Calculated properties

ωB97M-V/SMD//B3LYP-D4 run on Si-Si bond cleavage in Si(SiH3)(OH)2-SiH3 (a cluster model of silicon) by F⁻ in aqueous solution, 2 additional explicit H₂O, etchant at 1 mol L⁻¹, associative reaction path (remark: this method missed its lab check) finished: Gibbs energy of the product complex relative to the separated reactants (25 °C) = -93.9 kJ/mol
PBE0-D3(BJ)/SMD//B3LYP-D4 run on H3PO4-assisted Si-Ge hydrolysis step in aqueous etching of SiGe (modeled by the Si(OH)3-GeH3 cluster), 3 additional explicit H₂O, etchant at 1 mol L⁻¹, associative reaction path (remark: this method missed its lab check) finished: Gibbs energy of the product complex relative to the separated reactants (25 °C) = -60.7 kJ/mol
r²SCAN-D4/SMD//B3LYP-D4 run on H3PO4-induced splitting of TiF3-OTi(OH)3 (TiO2 model cluster) at its Ti–O bond under aqueous conditions, 3 extra explicit H2O, [etchant] = 1 M, incoming ligand coordinates to the metal first (remark: this method missed its lab check; includes the metal's uptake of water; the metal may hold too few waters; forms with a further bridge, which can be much lower, were left out) finished: Gibbs energy of the product complex relative to the separated reactants (25 °C) = -37.5 kJ/mol
PBE0-D3(BJ)/SMD//B3LYP-D4 run on F⁻ etching of the B–N bond of B(NH2)2–NHB(NH2)2 in water, a cluster representation of boron nitride, 3 additional explicit H₂O, etchant at 1 mol L⁻¹, associative reaction path (remark: this method missed its lab check) finished: Gibbs energy of the product complex relative to the separated reactants (25 °C) = 47.9 kJ/mol